Calculated properties

We ran r2SCAN+U on Ca3FeSnO6 (space group R-3c) and found that its volume is 12.8 Å³/atom. When orthorhombic In2Sr3P4 (space group No. 58) is calculated with DD-RSH-CAM with spin-orbit coupling, the computed band gap is 1.42 eV. When orthorhombic FeCaH4 (space group No. 63) is calculated with PBEsol, the energy of formation is -0.37 eV/atom. When trigonal FeYSbO6 (space group No. 149) is calculated with r2SCAN+U, the volume is 12.4 Å³/atom. We ran r2SCAN on Sr2MgPoO6 (space group R-3) and found that its volume is 13.3 Å³/atom. We ran r2SCAN+rVV10 on orthorhombic CrCs2P2 (space group No. 63) and found that its energy of formation is -0.32 eV/atom. We ran r2SCAN+U+rVV10 on NbV2Cl6 (space group P-31c) and found that its largest atomic moment is 2.44 μB, its magnetisation is 0.00 T and its lead of parallel spins over the best other order is -181.2 meV per magnetic atom. When monoclinic ZnNi4P3 (space group No. 6) is calculated with r2SCAN, the volume is 12.1 Å³/atom. When tetragonal GaNi9 (space group No. 83) is calculated with PBE, the shear modulus is 83 GPa and the Young's modulus is 216 GPa. We ran r2SCAN+U on monoclinic Pt2Ni5O10 (space group No. 12) and found that its volume is 10.9 Å³/atom. When RbHg3 (space group P63/mmc) is calculated with r2SCAN, the density is 8.56 g/cm³, the energy above competing phases is 19 meV/atom, the cohesive energy is 0.77 eV/atom and the states at Fermi level is 0.50 per eV per atom. We ran PBE on tetragonal ditantalum boride (Ta2B) (space group No. 140) and found that its shear modulus is 178 GPa and its Young's modulus is 432 GPa.